compound  case  theory  remark  result
solid V(acac)2O  molecular crystal, space group P-1, 2 formula units per primitive cell  r2SCAN+rVV10//rev-vdW-DF2  the same calculation in rev-vdW-DF2 missed its lab check on differences between like compounds; melting and decomposition are ignored  log10 vapour pressure (Pa) at 25 °C -7.9; log10 vapour pressure (Pa) at 125 °C -1.4; log10 vapour pressure (Pa) at 175 °C 0.7; log10 vapour pressure (Pa) at 225 °C 2.4; T_sub at a vapor pressure of 1 Torr 488 K
solid Zn2(C6H14NO)2(Et)2 (C6H14NO has SMILES CC([O-])CCN(C)C)  molecular crystal, space group P-1, 2 formula units per primitive cell  rev-vdW-DF2  this method missed its lab check on differences between like compounds; melting and decomposition are ignored; this method overstates metal-organics' vapor pressures, on average over tenfold; the volume may be wrong, to judge by measurements; this functional's sublimation energies depend on the pseudopotentials  log10 vapour pressure (Pa) at 25 °C -5.5; log10 vapour pressure (Pa) at 125 °C 0.4; log10 vapour pressure (Pa) at 175 °C 2.4; log10 vapour pressure (Pa) at 225 °C 3.9; T_sub at a vapor pressure of 1 Torr 441 K
Mn(CO)₄(NO) in the solid state  molecular crystal, space group C2/c, 2 formula units per primitive cell  r2SCAN+rVV10//rev-vdW-DF2  the same calculation in rev-vdW-DF2 missed its lab check on differences between like compounds; melting and decomposition are ignored; the crystal's bond lengths may be wrong, to judge by measurements  log10 vapour pressure (Pa) at -125 °C -6.9; log10 vapour pressure (Pa) at -75 °C -1.3; log10 vapour pressure (Pa) at -25 °C 2.0; log10 vapour pressure (Pa) at 25 °C 4.2; T_sub at a vapor pressure of 1 Torr 250 K
solid Ni(C12H28NP2SeTe)2 (C12H28NP2SeTe has SMILES CC(C)P(=[Se])(N=P([Te-])(C(C)C)C(C)C)C(C)C)  molecular crystal, space group P-1, 1 formula unit per primitive cell  PBE0-D4//rev-vdW-DF2  the same calculation in rev-vdW-DF2 missed its lab check on differences between like compounds; melting and decomposition are ignored; this method overstates metal-organics' vapor pressures, on average over tenfold; a very soft mode may overstate the entropy and pressure  log10 vapour pressure (Pa) at 25 °C -12.9; log10 vapour pressure (Pa) at 300 °C 3.1; log10 vapour pressure (Pa) at 350 °C 4.4; log10 vapour pressure (Pa) at 400 °C 5.6; T_sub at a vapor pressure of 1 Torr 543 K
solid C4H14N2Si2 (SMILES CN(C)N1[SiH2]CC[SiH2]1)  molecular crystal, space group P21/c, 4 formula units per primitive cell  r2SCAN-D4//rev-vdW-DF2  the same calculation in rev-vdW-DF2 missed its lab check on differences between like compounds; melting and decomposition are ignored  log10 vapour pressure (Pa) at -50 °C 0.6; log10 vapour pressure (Pa) at 0 °C 3.4; log10 vapour pressure (Pa) at 25 °C 4.5; log10 vapour pressure (Pa) at 50 °C 5.3; T_sub at a vapor pressure of 1 Torr 247 K
solid Ru(C5H3BrI)(C5H5) (C5H3BrI has SMILES Brc1c[cH-]cc1I)  molecular crystal, space group P212121, 4 formula units per primitive cell, hypothetical packing copied from the Fe analogue  rev-vdW-DF2  this method missed its lab check on differences between like compounds; melting and decomposition are ignored; this method overstates metal-organics' vapor pressures, on average over tenfold; this functional's sublimation energies depend on the pseudopotentials  log10 vapour pressure (Pa) at 25 °C -1.3; log10 vapour pressure (Pa) at 50 °C 0.1; log10 vapour pressure (Pa) at 100 °C 2.2; log10 vapour pressure (Pa) at 150 °C 3.8; T_sub at a vapor pressure of 1 Torr 371 K
solid In(iPr-amd)3  molecular crystal, space group R3, 1 formula unit per primitive cell, an ordered model of a disordered crystal  PBE0-D4//rev-vdW-DF2  the same calculation in rev-vdW-DF2 missed its lab check on differences between like compounds; melting and decomposition are ignored; this method overstates metal-organics' vapor pressures, on average over tenfold  log10 vapour pressure (Pa) at 25 °C -0.7; log10 vapour pressure (Pa) at 125 °C 4.1; log10 vapour pressure (Pa) at 175 °C 5.7; log10 vapour pressure (Pa) at 225 °C 6.9; T_sub at a vapor pressure of 1 Torr 349 K
solid Ga(thf)Cl3  molecular crystal, space group P21/m, 2 formula units per primitive cell  rev-vdW-DF2  this method missed its lab check on differences between like compounds; melting and decomposition are ignored; this method overstates metal-organics' vapor pressures, on average over tenfold; this functional's sublimation energies depend on the pseudopotentials  log10 vapour pressure (Pa) at 25 °C -0.7; log10 vapour pressure (Pa) at 50 °C 0.6; log10 vapour pressure (Pa) at 100 °C 2.5; log10 vapour pressure (Pa) at 150 °C 3.9; T_sub at a vapor pressure of 1 Torr 363 K
solid Cd(Me)2  molecular crystal, space group P21/c, 4 formula units per primitive cell  r2SCAN-D4//rev-vdW-DF2  the same calculation in rev-vdW-DF2 missed its lab check on differences between like compounds; melting and decomposition are ignored; this method overstates metal-organics' vapor pressures, on average over tenfold  log10 vapour pressure (Pa) at -100 °C -3.8; log10 vapour pressure (Pa) at -50 °C 0.1; log10 vapour pressure (Pa) at 0 °C 2.4; log10 vapour pressure (Pa) at 25 °C 3.3; T_sub at a vapor pressure of 1 Torr 265 K
solid Zn(tBu)2  molecular crystal, space group Pnma, 4 formula units per primitive cell  PBE0-D4//rev-vdW-DF2  the same calculation in rev-vdW-DF2 missed its lab check on differences between like compounds; melting and decomposition are ignored; this method overstates metal-organics' vapor pressures, on average over tenfold; a very soft mode may overstate the entropy and pressure  log10 vapour pressure (Pa) at -25 °C 2.1; log10 vapour pressure (Pa) at 25 °C 4.3; log10 vapour pressure (Pa) at 75 °C 5.9; T_sub at a vapor pressure of 1 Torr 248 K
solid Zn2(S2CNEt2)4  molecular crystal, space group P21/c, 2 formula units per primitive cell  PBE0-D4//rev-vdW-DF2  the same calculation in rev-vdW-DF2 missed its lab check on differences between like compounds; melting and decomposition are ignored; this method overstates metal-organics' vapor pressures, on average over tenfold  log10 vapour pressure (Pa) at 25 °C -6.7; log10 vapour pressure (Pa) at 175 °C 1.7; log10 vapour pressure (Pa) at 225 °C 3.3; log10 vapour pressure (Pa) at 275 °C 4.6; T_sub at a vapor pressure of 1 Torr 461 K
solid Mo(C4H6)3 (C4H6 has SMILES C=CC=C)  molecular crystal, space group P63/m, 2 formula units per primitive cell, an ordered model of a disordered crystal  PBE0-D4//rev-vdW-DF2  the same calculation in rev-vdW-DF2 missed its lab check on differences between like compounds; melting and decomposition are ignored; this method overstates metal-organics' vapor pressures, on average over tenfold  log10 vapour pressure (Pa) at 25 °C 1.0; log10 vapour pressure (Pa) at 75 °C 2.9; log10 vapour pressure (Pa) at 125 °C 4.4; log10 vapour pressure (Pa) at 175 °C 5.4; T_sub at a vapor pressure of 1 Torr 325 K